DFT results

crystal, space group, case, theory, remark, result
LaTi2Ga4, I4/mmm, -, LDA, doubtful: it includes the strain energy of another functional's geometry, ΔH_f -0.52 eV per atom
LuAuAl, No. 157, "neutral vacant Lu site (Va_Lu), 27-atom cell, from the pure elements", r2SCAN, -, formation enthalpy 3.32 eV
SnGe2Si13, No. 8, "neutral vacant Si site (Va_Si) (site 3 of 9), 32-atom cell, from the pure elements", N12, doubtful: it includes the strain energy of another functional's geometry, formation enthalpy 3.57 eV
In4NAs3, Amm2, "neutral In vacancy (next to 2 N), 32-atom cell", r2SCAN, -, average DOS within approximately ±0.4 eV of the Fermi level 0.354 states/eV per atom
HfNb3O8, No. 166, "N dopant on an O site (N_O) (site 1 of 4), 4.17% N", SCAN+rVV10, "doubtful: the average over energy may be far from the value at the Fermi level itself, and can even change the other way", average DOS within approximately ±0.4 eV of the Fermi level 0.736 states/eV per atom
Co2Ni3Cu2 (100) surface, No. 107, 3.7 Å film, PET-OMat-S (machine-learned potential), -, γ_surf 2.26 J m⁻²
HfTa2MoC3 (11-20) surface, No. 160, 6.2 Å film, PBEsol, -, average DOS within approximately ±0.2 eV of the Fermi level 0.649 states/eV per atom
TiIrRhAl, Imm2, -, HSE06, -, calculated E_g 0.00 eV
RbScS2, R-3m, "(11-20) surface, 11.4 Å film", PBEsol, -, E_vac − E_VBM 4.35 eV
Li2ScInTe4, No. 43, -, PBEsol, -, S-wave velocity of the polycrystalline material 1.904 km/s; Debye temperature from elastic wave velocities 215.1 K
D03 Fe3Ge, -, "Pt dopant on a Fe site (Pt_Fe) (next to 8 Fe), 8.33% Pt", PBEsol+DMFT, -, maximum PM-phase persistent d-shell moment 2.357 Bohr magnetons; largest unscreened (instantaneous) d-shell local moment 2.614 Bohr magnetons
FeNi3B2, No. 5, "neutral vacant Ni site (Va_Ni) (next to 4 B, 4 Fe and 7 Ni), 36-atom cell", r2SCAN, -, average DOS within approximately ±0.4 eV of the Fermi level 0.569 states/eV per atom; degree of spin polarisation around E_F -30.53 %; total magnetization of the cell 17.25 Bohr magnetons; max. atomic spin moment m_s 2.695 Bohr magnetons
Pt2CuIn4, R-3m, "(11-20) surface, 10.7 Å film", MS0, -, average DOS within approximately ±0.2 eV of the Fermi level 0.458 states/eV per atom
FrNaH2, No. 129, -, MS-PBEl, -, calculated E_g 3.18 eV
Ba4Sn3O10, No. 139, "Pb dopant on a Sn site (Pb_Sn) (site 2 of 2), 1 in 6", r2SCAN+rVV10, doubtful: it includes the strain energy of another functional's geometry, substitution energy 2.97 eV
TaNb3Cr8, No. 115, -, r2SCAN, -, average volume per atom 13.7 Å^3/atom